Calculated properties

InGaAlP₃ (Imm2, no. 44) by PW91 (remark: doubtful) → electron effective mass 0.16 electron masses
W₃MoSe₈ (P6̄m2, no. 187) by GFN1-xTB (tight binding) (remark: doubtful) → electron effective mass 0.92 electron masses
Sc₂Se₂Te (I4̄m2, no. 119) by RPBE (remark: doubtful: the gap is so narrow that the bands may be inverted) → electron effective mass 0.25 electron masses
TiWO5 (Pmc21) by DFT-LDA → electron effective mass 1.03 electron masses